Simulation summary

At the r2SCAN+rVV10 level, Cs2AgI (Cmcm) shows a CIE L* of 56, a CIELAB a* (+ red, − green) of 4, a CIELAB b* of 13 and a C* value in CIELAB color space of 13. According to r²SCAN, Mg2Zn3Ga2 (C2/m) has a CIE L* of 87, a CIELAB a* (+ red, − green) of 1, a CIELAB b* of -6 and a C* value in CIELAB color space of 6. At the r²SCAN level, Pd5Bi6 (Immm) shows a CIE L* of 80, a CIELAB a* (+ red, − green) of 4, a CIELAB b* of 5 and a C* value in CIELAB color space of 7. According to r²SCAN, SrMgZnSn2 (P4/nmm) has a CIE L* of 77, a CIELAB a* (+ red, − green) of -4, a CIELAB b* of -3 and a C* value in CIELAB color space of 5. At the r²SCAN level, Hf3Ge2 (P4/mbm) shows a CIE L* of 74, a CIELAB a* (+ red, − green) of -1, a CIELAB b* of 1 and a C* value in CIELAB color space of 2. According to r²SCAN, Mg2HfPd2 (Cmmm) has a CIE L* of 76, a CIELAB a* (+ red, − green) of 7, a CIELAB b* of 8 and a C* value in CIELAB color space of 10. According to r²SCAN, TiCrRhZn (F-43m) has a CIE L* of 77, a CIELAB a* (+ red, − green) of 3, a CIELAB b* of 2 and a C* value in CIELAB color space of 4. According to r²SCAN, Ca2Pd3ZnSi4 (P-4m2) has a CIE L* of 81, a CIELAB a* (+ red, − green) of 0.00, a CIELAB b* of 13 and a C* value in CIELAB color space of 13.